Calculated properties

GaCuAu₄ (Cmmm) was studied in r2SCAN, where its energy of formation equals -0.08 eV/atom.
Ca2N2Se (C2/c) was studied in PBEsol, where its energy of formation equals -1.11 eV/atom.
Zn₂C (P6₃/mmc) was studied in HISS, where its volume equals 15.0 Å³/atom.
GaCoIrSc (F4̄3m) was studied in MACE-MPA-0 (machine-learned potential), where its bulk modulus equals 174 GPa.
Ga₅CoHf (P4/mmm) was studied in PBEsol, where its energy of formation equals -0.41 eV/atom.
GaAlTl₄La₆ (C2/m) was studied in HSE03, where its volume equals 30.2 Å³/atom.
Within LC-ωPBE, In₆NP₂As₃ (P3m1) (-1% isotropic strain within the (0001) plane) is found to have a calculated smallest direct gap of 3.833 eV, an energy relative to the unstrained cell of 2.489 meV/atom and a mean in-plane stress, positive in tension of -1.680 GPa.
In experiments on Bi2Mg2Ca (P-3m1), a = 4.73, c = 7.68 Å (Al2CaSi2 type, X-ray diffraction) and the density is 5.8 g/cm³ (Al2CaSi2 type, direct density measurement). Within r2SCAN, Bi₂Mg₂Ca (P3̄m1) is found to have a lattice constant a of 4.751 Å, a lattice constant c of 7.704 Å, a density of 5.587 g/cm³, a mean distance to the nearest neighbour of 2.999 Å and a mean distance from Bi to its 7 nearest neighbours of 3.098 Å.
Within HSE06, CoBaF₆ (R3̄m) is found to have a calculated band gap of 2.81 eV.
MoBr₆ (P3̄1m) (at 1.5 GPa) was studied in r2SCAN+D3(BJ) (remark: without LO-TO splitting), where its top optical phonon equals 240 cm-1.
SnCoMn₂ (F4̄3m) was studied in PBEsol+DMFT, where its largest lasting moment of a d shell in the paramagnet equals 3.561 μB and its largest instantaneous moment of a d shell equals 3.710 μB.
BaZn2Sn3 (P6/mmm) was studied in r2SCAN, where its energy of formation equals -0.22 eV/atom.